First-principles data

## Cd3 N1 [No. 187]
r2SCAN-L results
volume: 18.4 A^3/atom

## Al3 Co1 Ir2 [No. 123]
hybrid DFT (HSE06) results
lowest zone-centre optic mode frequency (negative when imaginary): 96.09 cm⁻¹

## Si1 Ta1 Ti1 [No. 69]
DFT (r2SCAN) results
electron-phonon coupling strength λ: 0.342
average distance an electron travels between collisions at 300 K: 5.134 nm

## Co4 Fe3 Ge1 [No. 123], at 4 GPa
DFT (r2SCAN) results
volume strain εV: -1.926 %

## Ca3 In1 O1 [No. 221], at 2 GPa
hybrid DFT (HSE06) results
density of states within about 0.2 eV of the Fermi energy: 0.533 states/eV per atom

## MoP2 (molybdenum diphosphide) [No. 36], -2% biaxial strain in the (100) plane
PET-MAD-S 1.6 (machine-learned potential) results
remark: without LO-TO splitting
maximum zone-center phonon frequency (no LO-TO splitting): 515 cm⁻¹

## Cs1 S1 Sb1 Te1 [No. 160]
DFT (r2SCAN) results
volume: 34.3 A^3/atom

## C1 Hf4 N3 [No. 47]
DFT (PBEsol) results
remark: doubtful: two programs disagree under PBEsol
formation energy: -1.70 eV/atom

## ordered AlSb0.6As0.4 [No. 8], +2.25% biaxial strain in the (001) plane
hybrid DFT (HSE06) results
theoretical direct band gap: 1.836 eV
strain energy Es: 9.344 meV per atom
mean in-plane stress σ∥ (positive = tensile): 2.446 GPa

## Zn3 Zr1 [No. 194]
vdW-DF-cx results
density of states within about 0.2 eV of the Fermi energy: 0.414 states/eV per atom

## Nb4CN2 [I-4m2]
DFT (r2SCAN) results
electrical resistivity at 300 K: 47.6 μΩ-cm

## Hf1 Nb1 O4 [No. 119], at 8 GPa
AM05 results
volume: 12.7 A^3/atom

## KMgBiCl6 [P312]
DFT (PBEsol) results
remark: doubtful
mh* (harmonic average over directions): 7.391 m0

## Bi1 Cs1 F6 Tl2 [No. 146]
r2SCAN+rVV10 results
volume: 21.2 A^3/atom

## Cd2 Ge1 Se4 [No. 82]
WC results
volume: 26.1 A^3/atom

## Mo2 Ni1 Pd1 Ti8 [No. 139]
EAM (force field) results
volume: 16.6 A^3/atom

## Pb2 S1 Se3 Sn2 [No. 25], +0.75% uniaxial strain along [010]
WC results
strain energy Es: 0.711 meV per atom
tension-positive uniaxial stress: 1.030 GPa

## Bi1 Ca4 N1 Te1 [No. 63]
hybrid DFT (HSE06) results
theoretical band gap Eg: 1.33 eV

## L12 FePt3, +1.5% uniaxial strain along [110]
MEAM (force field) results
remark: not the ground state
lowest zone-centre optic mode frequency (negative when imaginary): 117.3 cm⁻¹

## CsRb2Ir3S6 [Cm], +2% biaxial strain in the (001) plane, other dimensions held
DFT (PBEsol) results
strain energy Es: 11.15 meV per atom
mean in-plane stress σ∥ (positive = tensile): 4.063 GPa

## Ba1 Mg5 P4 [No. 164], +2.25% uniaxial strain along [1-100], other dimensions held
DFT (LDA) results
theoretical direct band gap: 1.342 eV

## ZnSiN2 (zinc silicon nitride) [No. 160], at 9 GPa
DFT (PBEsol) results
theoretical direct band gap: 0.892 eV

## CsRbAs2F8 [C2]
DFT (r2SCAN) results
static relative permittivity: 5.8

## Li1 Rh2 Ti1 [No. 123]
DFT (PBEsol) results
orientation-averaged ρλ product: 10.48 10⁻¹⁶ Ω m²
in-plane ρλ product: 11.29 10⁻¹⁶ Ω m²
Poisson's ratio νH in the Hill approximation: 0.305
speed of sound (longitudinal, polycrystalline): 5.482 km/s
aggregate shear-wave velocity VS: 2.902 km/s
ΘD (elastic): 409.4 K

## B3As2Sb [Imm2], +1.5% uniaxial strain along [010]
DFT (PBEsol) results
volume: 15.1 A^3/atom

## Al1 Cu2 Ti1 [No. 225], +2% biaxial strain in the (110) plane, other dimensions held
HISS results
lowest zone-centre optic mode frequency (negative when imaginary): 132.8 cm⁻¹

## B1 C1 Zr2 [No. 99]
DFT (PBEsol) results
volume: 13.5 A^3/atom

## La2SeSCl2 [Pmn21]
hybrid DFT (HSE06) results
speed of sound (longitudinal, polycrystalline): 4.495 km/s
aggregate shear-wave velocity VS: 2.422 km/s
ΘD (elastic): 277.2 K

## Ba2 Br2 Hg1 S2 [No. 12]
SevenNet-0 (machine-learned potential) results
volume: 41.8 A^3/atom

## Br5 I3 O2 W2 [No. 1]
DFT (LDA) results
remark: doubtful: it includes the strain energy of another functional's geometry
E_mix (ref. WOBr4 and WOI4, both I4): 4.666 meV per atom

## In1 Ir1 Li1 Ta1 [No. 216]
MVS results
CBM effective mass: 0.49 m0

## Cd1 Hf1 N2 [No. 166], +1.6% biaxial strain in the (0001) plane
SCAN+rVV10 results
strain energy Es: 8.384 meV per atom
mean in-plane stress σ∥ (positive = tensile): 7.068 GPa